DFT results

According to r²SCAN, of the electrons alone, at long wavelengths, C2K2O6Sr in #166 has a n of 1.552 and an optical anisotropy Δn of 0.143. According to r²SCAN+rVV10, Ge2OsRuSi in #60 (remark: without LO-TO splitting) has a highest optical phonon frequency at Γ of 471 cm-1. At the r²SCAN+D4 level, F2O3Te2 in #2 shows a V/N of 14.4 Å³ per atom. Measurements on Ag2O (Pn-3m) find an electron mass of 0.7 m_e. According to DFT-r2SCAN, cubic Ag2O in Pn-3m has an effective mass of electrons of 0.53 m0. According to r²SCAN+rVV10, CaY2Te2Br4 in C2/m has a largest principal effective mass of holes of 19.59 m0, an energy separation between the highest and second-highest valence bands at the VBM k-point of 0.49 eV, a minimum energy separation to the next conduction band for states near the CBM of 0.25 eV, a minimum energy spacing between the highest and second-highest valence bands near the band edge of 0.25 eV, a hole effective mass along the lightest in-plane direction of 0.28 m0 and an in-plane m*h,max/m*h,min of 8.9. According to r²SCAN+rVV10, AlLaZn in #74 has a volumetric mass density of 6.02 g/cm^3, a signed distance to the hull of all other phases (positive above) of 15 meV per atom, a cohesive energy per atom of 3.68 eV/atom and a N(EF) of 0.54 per eV per atom. At the GW (G0W0 from r²SCAN) level, InLuPbS4 in #62 (start: r²SCAN) shows a theoretical energy gap of 2.45 eV. At the DFT-r2SCAN level, Ag2GeS4Sr in #23 shows a largest principal effective mass of holes of 0.886 m0 and an energy separation between the highest and second-highest valence bands at the VBM k-point of 1.89 eV. According to DFT-r2SCAN, AgBr4Na3 in #221 has an optical permittivity ε_opt of 3.33, a lowest optic-mode frequency ω_opt,min of 38 cm-1, a highest zone-centre phonon wavenumber with the longitudinal-optical (LO) correction of 198 cm-1 and an in-phase vibration frequency of Ag and its periodic replicas of 50 cm-1. According to DFT-r2SCAN, tetragonal tantalum oxyphosphate has a theoretical energy gap of 4.43 eV. At the DFT-HSE06 level, LiAlSiO4 in I-4 shows a theoretical energy gap of 7.20 eV. At the HSE06 with spin-orbit coupling where it matters level, N2SrZn2 in #164 shows an effective mass of electrons of 0.17 m0.